DFT results

Calculations on CaInSbSe (#160) with SevenNet-l3i5 (machine-learned potential) yield a volume per atom of 36 Å³/atom.